| Crystal | Space group | System | Functional | Remark | Result |
|---|---|---|---|---|---|
| Q³ α-cristobalite SiO2(101) surface (4.9 SiOH nm⁻²) | - | band of the Hf-O stretch of OH bonded to Hf (mixed with the motion of the slab's own bonds; the highest in wavenumber of 3 such; one mode per cell) at the reacting site before the step Hf-O-H* + InMe3 → Hf-O-InMe2* + CH4 (earlier: HfCl4 binds at O-H and loses Cl as HCl, then H2O replaces the grafted group's Cl with OH, releasing HCl (three times)), 1.6 nm² cell | r²SCAN+rVV10 | such values missed their lab check in r2SCAN+rVV10; less sure, as it couples to atoms that were held | harmonic wavenumber 702 cm-1; harmonic wavenumber with D in place of H 677 cm-1 |
| amorphous In-Ga-O (In:Ga = 1:5) containing one interstitial O2 molecule | - | Fermi level at the conduction band minimum, against O2 gas | HSE06 (relaxed in HSE06) | a learned potential made the glass; not checked against measurements, and a related check on crystals missed; without dispersion | standard deviation over sites beside voids of the formation energy (charge 0) 0.29 eV; standard deviation over sites beside voids of the formation energy (charge -1) 0.32 eV; standard deviation over sites beside voids of the formation energy (charge -2) 0.33 eV |
| Ir | Fm-3m | cleavage through a sheet of interstitial H in the (100) plane, 13.54 H per nm² or 1 per primitive cell of the plane, neutral cell, cut between atomic planes 1.92 Å apart, with H on the relaxed surface after cleaving | r2SCAN meta-GGA | - | Bader charge of H -0.12 e; shortest H-Ir distance 1.783 Å; height of H above the outermost host atom 1.15 Å |
| β-Si3N4(0001) with surface densities of 6.0 nm⁻² for NH2 and 6.0 nm⁻² for NH | - | band of the N-H stretch of hydrogen-bonded NH bonded to two Si (one mode per cell) at the reacting site after the step N-H* + B2H6 → N-B2H5* + H2, 1.5 nm² cell | r²SCAN+rVV10 | such values missed their lab check in r2SCAN+rVV10; the product may have lower forms | harmonic wavenumber 3305 cm-1; harmonic wavenumber with D in place of H 2415 cm-1 |
| amorphous InZnO_x (In/Zn = 1/2) | - | O atom (bonded to 3 In; 3.32 Å from the defect) at an O vacancy (charge 0; the missing O was bonded to 2 In and 2 Zn; nearest metals In at 1.8 Å, Zn at 1.8 Å, Zn at 2.5 Å, In at 2.7 Å and Zn at 3.1 Å) | HSE06 on r²SCAN geometries | such values missed their lab check; a learned potential made the glass; the sign means little, as η is near 1 | quadrupole coupling C_Q of ¹⁷O 4.01 MHz |
| binding of C2O4²⁻ to [Ru(C2O4)(H2O)4] in water to give [Ru(C2O4)2(H2O)2]²⁻ and 2 H2O | - | ligand, in any protonation state: oxalate | ωB97M-V/SMD//B3LYP-D4 with 12 explicit outer waters plus a DLPNO-CCSD(T) correction found without them | the same calculation in ωB97M-V/SMD missed its lab check; the method's mean absolute error on like measurements is 2.3 log units | log10 of the binding constant at 25 °C 5.5 |
| CH3CH2OH* → CH2CH2OH* + H*, Ru(0001), 3.1 Me-amd nm⁻² precoverage | - | 1.59 nm² cell, Me-amd: N,N'-dimethylacetamidinate | rev-vdW-DF2 | - | C-H distance in the transition state (breaking bond) 1.50 Å; magnitude of the transition state's imaginary frequency (rigid slab) 987 cm-1; net Bader charge on the adsorbate in the transition state -0.25 e; zero-point correction to the forward barrier -0.17 eV |
| zinc-blende AlAs | F-43m | Al on As's site, net spin 2 μB at charge 0 and 1 μB at charge -1 | r2SCAN meta-GGA | such values missed their lab check | relaxation energy (charge 0, from the geometry of charge -1) 0.26 eV; Huang Rhys factor (charge 0, from the geometry of charge -1) 13; effective phonon energy (charge 0, along the 0/-1 configuration coordinate) 18 meV; relaxation energy (charge -1, from the geometry of charge 0) 0.25 eV; Huang Rhys factor (charge -1, from the geometry of charge 0) 13; effective phonon energy (charge -1, along the 0/-1 configuration coordinate) 17 meV |